Simulation summary

## AgAl5 [P4/mmm], Sn substituting for Al (site 1 of 3), 1 in 20
r2SCAN-L results
remark: doubtful: it includes the strain energy of another functional's geometry
substitution energy: 1.03 eV

## ZrTaC2, (010) film, about 9 Å thick, with Mo for the outermost Ta
DFT (PBEsol) results
E_vac − E_F: 3.64 eV

## Zr6Ti12O [R-3m], (11-20) surface, 9.0 Å film
GAM results
electronic density of states near the Fermi level (within about 0.2 eV): 1.244 states/eV per atom

## tetragonal MgLaSi2 (110) [No. 141], slab thickness = 4.5 Å
HSE06 hybrid DFT results
electronic density of states near the Fermi level (within about 0.2 eV): 0.347 states/eV per atom

## monoclinic Sc4PAsSb2 [No. 10], Sn substituting for As (SnAs), sublattice concentration 1/4
r2SCAN+SOC results
remark: doubtful: it includes the strain energy of another functional's geometry
substitution energy: 2.52 eV

## ferroelectric orthorhombic ZrO2, Y substituting for Zr (YZr), sublattice concentration 1/8
r2SCAN meta-GGA results
cell length a: 5.264 angstrom
unit-cell edge length b: 5.158 angstrom
lattice constant c: 5.171 angstrom
mean dopant–neighbour distance over the 7 closest atoms: 2.308 angstrom
volume change per atom: 2.571 %

## tetragonal Cu2ZnSnSe4 [No. 121], Pd substituting for Sn (PdSn), sublattice concentration 1/4
r2SCAN meta-GGA results
cell length a: 5.695 angstrom
lattice constant c: 11.19 angstrom
mean dopant–neighbour distance over the 4 closest atoms: 2.459 angstrom
volume change per atom: -1.889 %

## tetragonal Ru5Pt4 (001) [No. 139], slab thickness = 3.8 Å
r2SCAN meta-GGA results
electronic density of states near the Fermi level (within about 0.2 eV): 1.205 states/eV per atom